the C-doped Σ5 (310)[001] symmetric tilt grain boundary in bcc W (1.26 solute atoms per nm²) was studied in RPBE (remark: the same calculation in r2SCAN missed its lab check), where its min. E$_{seg}$, E(most stable segregation site) − E(most stable site in bulk W) equals -2.59 eV.